Simulation summary

Crystal; Case; Functional; Remark; Result
V_Si–3H near the a-SiO2/a-InGaZnO4 interface; z = 1.8 Å into amorphous SiO2, with z = 0 at interface 1; HSE06; "one site in one model; a metastable level; includes a wider rearrangement of the stack; this method missed its lab check"; "E(+3/+2) − E_V, with E_V of amorphous InGaZnO4 1.25 eV; E(+2/+1) − E_V, with E_V of amorphous InGaZnO4 0.72 eV; E(+1/0) − E_V, with E_V of amorphous InGaZnO4 1.38 eV"
V_O with NH added, near the amorphous Al2O3/amorphous InGaZnO4 interface; z = 0.4 Å into amorphous Al2O3, with z = 0 at interface 2; TASK; "one site in one model; a metastable level in HSE06; the passivant doesn't stay bonded at the defect; includes a wider rearrangement of the stack; an unsure charge correction; the same calculation in HSE06 missed its lab check"; E(+5/+4) − E_V, with E_V of amorphous InGaZnO4 1.31 eV